DFT results

We ran HISS on Cs2NaIrCl6 [P-3m1] and found that its calculated smallest direct gap is 4.548 eV.